Calculated properties

r²SCAN predicts that Ni₆RhIr (space group P6̄m2) has a nearest neighbours (Ni–Ni) of 2.49 Å, a nearest neighbours (Ni–Ir) of 2.54 Å and a nearest neighbours (Ni–Rh) of 2.54 Å.
r2SCAN+SOC gives C₃₂H₃₀N₂O₈ (space group P1) a valence spin splitting of 0.00 meV and a conduction spin splitting of 0.00 meV.
r2SCAN+rVV10 predicts that Na₂LiAsSe₄ (space group I4̄) has an electron mass (in the ab plane) of 0.79 m_e and an electron mass (along c) of 0.61 m_e.
r2SCAN+U+rVV10 predicts that FePa₆Cl₁₅ (space group I4/mmm) has a sizes of spin moments (with spin-orbit coupling, Fe) of 1.62 μB.
HSE predicts that grossular (Ca₃Al₂Si₃O₁₂) has a computed least direct gap of 7.07 eV and a computed band gap with spin-orbit coupling of 7.07 eV.
r²SCAN gives SmAu2In (space group Fm-3m) an energy of formation of -0.78 eV per atom.
r²SCAN predicts that Rh₂ZnGa₂ (space group P4/mbm) has an absorption of a small sphere in water (400 to 700 nm) of 18 μm²/μm³ and an absorption of a small sphere in water (700 to 1350 nm) of 7.7 μm²/μm³.
r²SCAN predicts that LaRu₂GeC (space group Cmcm) has a reflectance (450 nm) of 47 %, a reflectance (550 nm) of 45 %, a reflectance (633 nm) of 49 % and a reflectance (650 nm) of 50 %.
r²SCAN predicts that Ca₅Ag₄Ga (space group P4/mmm) has a shear modulus of 19.7 GPa, a Young's modulus of 50.8 GPa, a Poisson ratio of 0.29, a density of 4.68 g/cm³, a hydrostatic bulk modulus of 40.8 GPa and a universal anisotropy index of 0.30.
r²SCAN predicts that Mg₂Ir₂Si (space group Immm) has a resistivity times mean free path along worst axis of 16.9 ×10⁻¹⁶ Ω m².
r²SCAN gives BiSc₆Se₃S₂ (space group C2/m) a quadrupole coupling size (S) of 1.43 MHz and a highest NQR line (S) of 0.779 MHz.
r²SCAN predicts that Ni₃VS₄ (space group P4̄3m) has a field gradient Vzz (Ni) of 1.95 ×10²¹ V/m², a field gradient's asymmetry (Ni) of 0.00, a quadrupole coupling size (Ni) of 7.63 MHz, a highest NQR line (Ni) of 3.82 MHz, a field gradient Vzz (V) of 0.00 ×10²¹ V/m² and a field gradient Vzz (S) of -5.52 ×10²¹ V/m².
r²SCAN gives Ba₂Co₅Ge₄ (space group C2/m) a volume of 19.4 Å³ per atom.
r²SCAN predicts that CoAuZn5 (space group P4/mmm) has a mean Bader basin volume (Co) of 13.4 Å³, a mean Bader basin volume (Au) of 23.7 Å³ and a mean Bader basin volume (Zn) of 13.2 Å³.
r²SCAN gives Ag₄ZnGa (space group Pmm2) a mean Bader basin volume (Ag) of 17.5 Å³, a mean Bader basin volume (Zn) of 14.1 Å³ and a mean Bader basin volume (Ga) of 15.6 Å³.
r²SCAN gives MgAl₆O₁₀ (space group Cm) an electron mass (along a) of 0.41 m_e, an electron mass (along b) of 0.42 m_e and an electron mass (normal to the ab plane) of 2.6 m_e.
r²SCAN gives V4GaSnC2 (space group P-6m2) a volume of 12.6 Å³ per atom.
r²SCAN predicts that Li4HP5O15 (space group P-1) has a hole mass (at 18° from the normal to the ac plane) of 11 m_e and a hole mass (at 16° from the normal to the bc plane) of 27 m_e.
r²SCAN predicts that V₆Cr₅Ge (space group Immm) has a mean Bader basin volume (V) of 11.3 Å³, a mean Bader basin volume (Cr) of 13.7 Å³ and a mean Bader basin volume (Ge) of 17.9 Å³.
r2SCAN+rVV10 predicts that La₅ZnSe₄ (space group I4/mmm) has a width of hyperbolic range of 0.00 eV and a mean interband ε2 from 800 to 2500 nm of 25.
r²SCAN gives NbMn12 (space group I-4m2) a states at the Fermi level of 0.38 per eV per atom.
r²SCAN predicts that Mg₂IrAu (space group P4/mmm) has a resistivity times mean free path along worst axis of 16.1 ×10⁻¹⁶ Ω m².
r²SCAN predicts that Y₂MgRhO₆ (space group P2₁/c) has an energy above hull of 20 meV/atom, a cohesive energy of 6.06 eV/atom and a density of 5.88 g/cm³.
r²SCAN predicts that LaTeO₄F (space group C2/m) has a density of 4.46 g/cm³.
r2SCAN+rVV10 gives C15H13ClN4O (space group P-1) a mean Bader basin volume (C) of 9.9 Å³, a mean Bader basin volume (H) of 6.2 Å³, a mean Bader basin volume (O) of 17.6 Å³, a mean Bader basin volume (N) of 13.1 Å³ and a mean Bader basin volume (Cl) of 29.9 Å³.
r²SCAN predicts that YScAu₄Zn₂ (space group R3̄m) has a mean Bader charge (Y) of 1.83 e, a mean Bader charge (Sc) of 1.67 e, a mean Bader charge (Au) of -1.07 e and a mean Bader charge (Zn) of 0.38 e.
r²SCAN gives SrPtAl (space group P2₁3) an interband ε2 (0.5 eV) of 42, an interband ε2 (0.75 eV) of 33, an interband ε2 (1 eV) of 12, an interband ε2 (1.25 eV) of 15, an interband ε2 (1.5 eV) of 20 and an interband ε2 (2 eV) of 13.
r²SCAN predicts that Sc₂Pd₃Sn (space group P3̄m1) has an interband ε2 (3 eV) of 8.5 and an interband ε2 (5 eV) of 14.
r²SCAN predicts that TiTaCrCo (space group F-43m) has a sizes of spin moments (with spin-orbit coupling, Cr) of 0.39 μB and a sizes of spin moments (with spin-orbit coupling, Co) of 1.07 μB.
r2SCAN+rVV10 predicts that AuNbF₁₀ (space group P1̄) has a shear modulus of 7.2 GPa, a Young's modulus of 18.6 GPa, a Poisson ratio of 0.28, a density of 4.63 g/cm³, a hydrostatic bulk modulus of 13.9 GPa and a universal anisotropy index of 1.4.
r2SCAN shifted to the HSE06 gap predicts that TlPd₃O₄ (space group Fm3̄m) has a refractive index at long wavelengths of 2.95, an electronic permittivity of 8.71, a refractive index at 589 nm of 3.32, an onset of direct absorption at 1 per μm of 2.74 eV, a computed onset above band gap of 0.09 eV and an onset of direct absorption at 10 per μm of 2.75 eV.
r2SCAN+rVV10 predicts that C₁₀H₁₃NO₄ (space group P1̄) has an electrons per atom (filled shells, C 2p) of 2.6, a band centre from the valence band top (filled shells, C 2p) of -5.04 eV, an electrons per atom (filled shells, H 1s) of 0.7, a band centre from the valence band top (filled shells, H 1s) of -5.05 eV, an electrons per atom (filled shells, O 2p) of 4.5 and a band centre from the valence band top (filled shells, O 2p) of -3.77 eV.